Simulation summary

According to rVV10, an ultrathin sheet of MnTe2 in P-3m1 (number of layers: 2) has a density of states within about 0.2 eV of the Fermi level of 0.625 states/eV per atom, a spin polarisation near the Fermi level of 0.04 %, a largest spin moment on one atom of 3.044 μB, a magnetocrystalline anisotropy (positive for an easy axis) of 0.085 meV/atom, a magnetocrystalline anisotropy per area of the film (positive for an easy axis) of 0.647 mJ/m² and an orbital moment of the most magnetic element of 0.074 μB.
At the HSE level, the point defect Pb_P (3-fold site) in MgP2 in Cmce (1 out of 48) shows a lattice constant a of 7.450 Å, a lattice constant b of 8.381 Å, a lattice constant c of 10.90 Å, a mean distance from the doped site to its 2 nearest neighbours of 2.575 Å and a change in volume per atom of 1.461 %.
According to r²SCAN, IrNi3Mo2Hg2 in I4mm has a calculated band gap of 0.00 eV.
According to optPBE-vdW, Bi2BaO6 in Fddd (remark: doubtful: it includes the strain energy of another functional's geometry) has a formation energy of -1.50 eV per atom.
At the MS0 level, the Al3RhNb2 (10-10) surface in P63/mmc (film thickness 13.5 Å) shows a density of states within about 0.2 eV of the Fermi level of 0.473 states/eV per atom.
At the HSE level, the point defect Pb_In (site 2 of 3) in Al4In3As5Sb2 in Cm (1 out of 9) (remark: doubtful: it includes the strain energy of another functional's geometry) shows a substitution energy of 1.63 eV.
According to HSE, the Zn2RuSi (10-10) surface in P63/mmc (film thickness 3.4 Å) (remark: doubtful) has a density of states within about 0.2 eV of the Fermi level of 0.337 states/eV per atom.
At the WC level, the point defect Au_Pd in Ni2PtPdGe2 in P4mm (1 out of 4) (remark: doubtful: it includes the strain energy of another functional's geometry) shows a substitution energy of 1.45 eV.
At the Stillinger-Weber (force field) level, ordered Cd0.25Zn0.75S0.75Te0.25 in Imm2 shows a shear modulus (Hill average) of 33.09 GPa, a Young's modulus (Hill average) of 87.00 GPa, a highest zone-centre vibration of the computed cell of 433.4 cm⁻¹, a Poisson's ratio (Hill average) of 0.315, a longitudinal speed of sound in a polycrystal of 5.075 km/s and a transverse speed of sound in a polycrystal of 2.639 km/s.
At the r²SCAN level, the point defect Ge_C (next to 3 V and 3 Zr) in V2Zr3C5 in C2/m (1 out of 15) shows a lattice constant a of 10.83 Å, a lattice constant b of 3.265 Å, a lattice constant c of 7.736 Å and a change in volume per atom of 4.613 %.
According to GGA-PBEsol, the Hf2S (11-20) surface in P-3m1 (film thickness 5.1 Å) has a surface energy of 1.84 J/m².
According to HISS+SOC, PdKH in Cmcm has a calculated band gap of 1.93 eV.
According to HSE, ordered Mg0.5Zn0.5Se0.125Te0.875 in Pmm2 has a bulk modulus of 43 GPa.
According to HSE, the neutral point defect V_Ca in ordered Ba0.5Ca0.5PtGa in P-3m1 (24-atom cell, μ_i = μ_i(pure element)) (remark: doubtful: it includes the strain energy of another functional's geometry) has a formation energy of 2.71 eV.
At the r²SCAN level, Al5Ag in P-3m1 shows a lattice constant a of 2.859 Å, a lattice constant c of 13.68 Å, a density of 4.161 g/cm³, a mean distance to the nearest neighbour of 2.814 Å and a shortest distance between two atoms of 2.812 Å.
At the rev-vdW-DF2 level, a neutral Mo-on-Pt antisite in Mo2RhPt in P4/mmm (32-atom cell, from the pure elements) (remark: doubtful: it includes the strain energy of another functional's geometry) shows a formation energy of 1.34 eV.
According to GGA-PBEsol, the neutral point defect V_Si (next to 4 Mo, 5 Si and 1 W) in MoWTaSi6 in I4mm (cell size N_atoms = 36) has a density of states within about 0.4 eV of the Fermi level of 0.322 states/eV per atom.
According to SCAN, ZrAgScS4 in Imma has a calculated band gap of 0.85 eV.
At the r²SCAN level, the (010) surface of MgIrP in P21/c (5.2 Å film) shows a surface energy of 1.45 J/m².
According to r²SCAN, the point defect N_O (site 3 of 4) in Ti2ScYO7 in C2 (14.3% N doping) has a lattice constant a of 6.607 Å, a lattice constant b of 9.205 Å, a lattice constant c of 5.265 Å, a mean distance from the doped site to its 2 nearest neighbours of 1.905 Å and a change in volume per atom of 2.269 %.
According to rVV10, the CuRhCa3 (001) surface in Pmmn (film thickness 19.4 Å) has a work function of 3.53 eV.
According to GGA-PBEsol, Cu2Si in P-62m has a density of states within about 0.4 eV of the Fermi level of 0.263 states/eV per atom.
According to MGGAC, the (11-20) surface of TaTi2SiC4 in P3m1 (8.2 Å film) has a density of states within about 0.2 eV of the Fermi level of 0.191 states/eV per atom.
At the r2SCAN+D3(BJ)-ATM level, hexagonal MgB2 shows a density of states within about 0.4 eV of the Fermi level of 0.213 states/eV per atom.
According to r²SCAN, the AlMoSb (100) surface in I4mm (film thickness 8.6 Å) has a mean distance to the nearest neighbour of 2.737 Å, a distance between the film's outermost nuclei of 7.051 Å and a shortest distance between two atoms of 2.631 Å.
At the HSE level, the (11-20) surface of LaYCu2O4 in P-3m1 (3.7 Å film) shows a calculated smallest direct gap of 3.746 eV.
According to GGA-PBEsol, Y3Au2Ga in P4/mmm has a lowest optical phonon at the zone centre (negative if imaginary) of 47.50 cm⁻¹.
At the LDA level, Pd substituting for Mg (site 1 of 2) in Mg2SiO4 in P-3m1 (1 in 8) (remark: doubtful: it includes the strain energy of another functional's geometry) shows a substitution energy of 6.70 eV.
According to HSE12s+SOC, the ordered In0.5Ga0.5AlO3 (001) surface in C2/c (film thickness 10.4 Å) has a calculated band gap of 3.61 eV.
At the AM05 level, ordered Mg0.375Zn0.625O in Pm shows an electron effective mass of 0.23 electron masses.
According to r²SCAN, the point defect Li_Au in AuRuNb6 in Pm-3 (1 out of 4) has a substitution energy of 2.01 eV.
According to r²SCAN, the point defect Bi_Te (next to 3 Hf) in a sheet of ordered Hf0.75Ti0.25Te2 (1 out of 24) has a work function of 5.04 eV.